DFT results

The band of the Si-Cl stretch of Cl bonded to Si (mixed with the skeletal bend at SiH bonded to Cl and two O; one mode per cell) at the reacting site after the step O-SiHCl2* + H2O → O-SiHCl(OH)* + HCl (earlier: SiHCl3 binds at O-H and loses Cl as HCl) on amorphous SiO₂ surface model (OH coverage = 4.1 nm⁻²) (supercell cross-section 1.5 nm²) was studied in PBEsol (remark: one small patch, and a learned potential made the glass; the product may have lower forms), where its mean bond distance of the stretching bonds equals 2.085 Å. The band of the antisymmetric C-H stretch of CH3 bonded to C (4 modes per cell) at the reacting site after the step N-H* + Hf(MeCp)2Me(OMe) → N-Hf(MeCp)2(OMe)* + CH4 on NH₂/NH-terminated β-Si₃N₄(0001) (6.0 NH₂ nm⁻², 6.0 NH nm⁻²) (supercell cross-section 1.5 nm²) was studied in r2SCAN+rVV10 (remark: the product may have lower forms), where its mean bond distance of the stretching bonds equals 1.093 Å and its Cartesian interatomic force constant along the bond equals 29.7 eV/Å². The band of the symmetric N-H stretch of NH2 bonded to Si (4 modes per cell) at the reacting site before the step N-H* + HfCl4 → N-HfCl3* + HCl on Si(100)-(2×1), with one NH2 and one H on each dimer, and every NH2 on the same side of the row (1.2 nm² cell) was studied in PBEsol, where its mean bond distance of the stretching bonds equals 1.024 Å. The band of the Hf-Cl stretch of Cl bonded to two Hf (mixed with the skeletal bend at Hf bonded to Cl and six O; one mode per cell) at the reacting site after the step O-H* + HfCl4 → O-HfCl3* + HCl on hydroxylated monoclinic HfO2(001), with 7.6 bridging OH per nm² (1.1 nm² cell) was studied in rev-vdW-DF2 (remark: the product may have lower forms), where its mean bond distance of the stretching bonds equals 2.429 Å. Within r2SCAN+rVV10, the band of the C-H stretch of CH bonded to two C and Hf (the lower in wavenumber of 2 such; one mode per cell) at the reacting site after the step O-H* + Hf(MeCp)2Me(OMe) → O-Hf(MeCp)2(OMe)* + CH4 on hydroxylated α-Al2O3(0001), with 15.3 bridging OH per nm² (1.4 nm² cell) (remark: the product may have lower forms) is found to have a mean bond distance of the stretching bonds of 1.089 Å and a Cartesian interatomic force constant along the bond of 31.0 eV/Å².